Computed values

We ran r²SCAN+rVV10 on the reaction Ge2H6(g) → Ge2H5* + H* (dissociative adsorption) at two neighbouring rebonded atoms at a step's foot (bare Si and bare Si) on clean Si(001)-(2×1) terraces separated by rebonded SB steps (slab model with a 4.73 nm² lateral cell) (remark: a structure isn't fully relaxed; the steps were kept buckled, though a level form with spins is lower in some methods) and found that its length of the new Ge-Si bond in the product is 2.39 Å and its length of the new H-Si bond in the product is 1.49 Å.
We ran r²SCAN+rVV10 on the reaction Ge2H6(g) → GeH3* + GeH3* (dissociative adsorption) at the two atoms of one dimer (bare Si and bare Si) on H-precovered Si(001)-(2×1), reaction site excepted, with one As atom in the subsurface directly under the site (slab model with a 2.36 nm² lateral cell) and found that its length of the new Ge-Si bond in the product (shorter of two) is 2.37 Å and its length of the new Ge-Si bond in the product (longer of two) is 2.38 Å.
When the reaction Ge2H6 → GeH3* + GeH3* on adsorbate-free Si₀.₅Ge₀.₅(100) with p(2×2) dimer buckling (1.22 nm² of surface per supercell) is calculated with r²SCAN+rVV10 (remark: one random arrangement of the alloy), the length of the new Ge-Si bond in the product is 2.38 Å and the length of the new Ge-Ge bond in the product is 2.42 Å.
When the reaction Ge2H6(g) → GeH3* + GeH3* (dissociative adsorption) at the two atoms of one dimer (bare Si and bare Si) on H-precovered Si(001)-(2×1), reaction site excepted, with one Sn atom in the subsurface directly under the site (slab model with a 2.36 nm² lateral cell) is calculated with r²SCAN+rVV10, the length of the new Ge-Si bond in the product (shorter of two) is 2.37 Å and the length of the new Ge-Si bond in the product (longer of two) is 2.37 Å.
When the reaction GeH4(g) + H* → GeH3* + H2(g) (exchange with a surface group; the molecule's Ge atom gives one of its own H atoms to the leaving group, and takes the surface's) at a surface Si atom on H-terminated Si₀.₇₅Ge₀.₂₅(001)-(2×1), pseudomorphically strained to Si (−1.0%) (slab model with a 2.36 nm² lateral cell) is calculated with r²SCAN+rVV10 (remark: one random arrangement of the alloy; other bonds change too), the length of the new Ge-Si bond in the product is 2.37 Å and the length of the new Ge-H bond in the product is 1.53 Å.